DFT results

formula & space group & case & method & remark & result \\
\hline
monoclinic Ir3Sn4 & C2/m, monoclinic & -3.6% strain applied along the [100] axis & r2SCAN-L & - & density of electronic states g(E) within roughly 0.2 eV on either side of the Fermi level 0.526 states/eV per atom \\
monoclinic Ga5NAs3Sb & Cm, monoclinic & in the In5NAs3Sb lattice & r²SCAN & doubtful: a control may not isolate what it is meant to, or may not be quite as described & density of electronic states g(E) within roughly 0.2 eV on either side of the Fermi level 0.161 states/eV per atom \\
trigonal NiCo4Pd & P3m1, trigonal & - & SCAN+rVV10 & - & density of electronic states g(E) within roughly 0.2 eV on either side of the Fermi level 0.685 states/eV per atom; spin polarisation in the vicinity of the Fermi level -58.66 %; max. atomic spin moment ms 1.954 Bohr magnetons \\
WNi5Al4 & P4/mmm & on the lattice of WIr5Al4 & PBEsol & - & density of electronic states g(E) within roughly 0.2 eV on either side of the Fermi level 0.669 states/eV per atom \\
monoclinic Sc6TeSSe & Cm, monoclinic & - & PBEsol & doubtful: the average over energy may be far from the value at the Fermi level itself, and can even change the other way & density of electronic states g(E) within roughly 0.2 eV on either side of the Fermi level 0.851 states/eV per atom \\
monoclinic SbB3P3As & Cm, monoclinic & in the AlB3P3As lattice & HLE17 & - & density of electronic states g(E) within roughly 0.2 eV on either side of the Fermi level 0.146 states/eV per atom \\
monoclinic Zr2S3 & C2/m, monoclinic & under uniaxial strain of -2.25% in the [100] direction, other dimensions fixed & AM05 & - & density of electronic states g(E) within roughly 0.2 eV on either side of the Fermi level 0.464 states/eV per atom \\
tetragonal RuPt6Ni & P4/mmm, tetragonal & - & HSE12s & - & density of electronic states g(E) within roughly 0.2 eV on either side of the Fermi level 0.374 states/eV per atom; spin polarisation in the vicinity of the Fermi level -26.29 %; max. atomic spin moment ms 2.875 Bohr magnetons \\
tetragonal NbO2 & I4_1/amd, tetragonal & biaxial ε∥ = +1.5%, (001) plane & LAK & - & density of electronic states g(E) within roughly 0.2 eV on either side of the Fermi level 0.264 states/eV per atom \\
rhombohedral Sc2SeTe2 & R-3m, rhombohedral & - & LDA & - & density of electronic states g(E) within roughly 0.2 eV on either side of the Fermi level 0.142 states/eV per atom \\
tetragonal MgLa3Ce3Sn & P-4m2, tetragonal & - & PBEsol & - & density of electronic states g(E) within roughly 0.2 eV on either side of the Fermi level 2.798 states/eV per atom; spin polarisation in the vicinity of the Fermi level 38.12 %; max. atomic spin moment ms 0.786 Bohr magnetons \\
tetragonal MgFeRh4Al2 & P4/mmm, tetragonal & - & HSE06 & - & density of electronic states g(E) within roughly 0.2 eV on either side of the Fermi level 0.137 states/eV per atom; spin polarisation in the vicinity of the Fermi level -23.78 %; modulus of rigidity (Hill average) 113.6 GPa; Young's modulus (Voigt–Reuss–Hill average) 284.9 GPa; elastic modulus C11 346.7 GPa; elastic modulus C12 120.2 GPa \\
trigonal Hf3NbC2Si2 & P3m1, trigonal & +1.5% strain applied along the [1-100] axis & optB86b-vdW & - & density of electronic states g(E) within roughly 0.2 eV on either side of the Fermi level 0.454 states/eV per atom \\
hexagonal Ta6SiC2 & P-6, hexagonal & - & PBEsol & - & density of electronic states g(E) within roughly 0.2 eV on either side of the Fermi level 0.659 states/eV per atom \\
tetragonal VCu & P4/mmm, tetragonal & in the VNi lattice & HISS & - & density of electronic states g(E) within roughly 0.2 eV on either side of the Fermi level 0.529 states/eV per atom; average Fermi velocity 5.522 10⁵ m/s \\
tetragonal Nb5MoSn2 & P-4m2, tetragonal & biaxial ε∥ = -3%, (001) plane & r²SCAN & - & density of electronic states g(E) within roughly 0.2 eV on either side of the Fermi level 0.788 states/eV per atom; elastic strain energy 39.14 meV per atom; average in-plane normal stress (+ tensile, − compressive) -12.15 GPa \\